Simulation summary

Crystal & Symmetry & Theory & Formation energy per atom [eV atom⁻¹] & experiment \\
\hline
Sr2ScO4 & I4/mmm & PBE & -2.76 & - \\
MnSiF6 & R-3 & HSE06 & -3.20 & - \\
UBe2C2 & P-3m1 & r2SCAN & -0.19 & - \\
LiAlSiO$_{4}$ & I-4 & r2SCAN & -2.98 & LiAlSiO4 (eucryptite): formation enthalpy = -2123.3 kJ/mol (298.15 K) \\
K$_{2}$CaNiF$_{6}$ & Fm-3m & r2SCAN & -3.17 & - \\
Na$_{2}$MgGe & Cmcm & PBE & -0.09 & - \\
PdSeS & Pc & r2SCAN+rVV10 & -0.32 & - \\
Y$_{2}$Be$_{2}$SiO$_{7}$ & P-42$_{1}$m & r2SCAN & -3.45 & - \\
Li$_{5}$CdSnSb & R3m & r2SCAN+rVV10 & -0.52 & - \\
Pb$_{3}$S$_{2}$Br$_{2}$ & R-3m & r2SCAN+rVV10 & -0.81 & - \\
Ni$_{3}$SnC & Pm-3m & r2SCAN & 0.06 & - \\
Li$_{4}$Mn$_{3}$O$_{8}$ & R-3m & r2SCAN+U & -2.09 & - \\
MgHf5OsRh4 & R3m & PBE & -0.68 & - \\
NiMn$_{2}$Se$_{4}$ & C2/m & r2SCAN+rVV10 & -0.59 & - \\
Na$_{2}$IrC$_{2}$ & P-3m1 & r2SCAN & 0.21 & - \\
CsSi (cesium monosilicide) & I-4 & r2SCAN+rVV10 & -0.12 & - \\
TlCr(SO4)2 & C2/m & r2SCAN & -1.66 & - \\
cubic perovskite strontium ferrate(IV) & Pm-3m & r2SCAN+U & -2.24 & - \\
alpha-trisodium hexafluoroaluminate & - & r2SCAN & -3.40 & formation enthalpy = -3305.4 kJ/mol (298 K) \\
Sc2Pt3Sn3 & P63/mcm & PBE & -0.83 & - \\
KMn$_{2}$P$_{2}$ & I4/mmm & r2SCAN & -0.68 & - \\
KInO2 & R-3m & r2SCAN & -1.82 & - \\
TlBr (thallous bromide) & R3m & rev-vdW-DF2 & -0.77 & TlBr (Pm-3m): formation enthalpy = -41.5 kcal/mol (298 K) \\
K$_{2}$SnSe$_{3}$ & P-1 & r2SCAN & -1.05 & - \\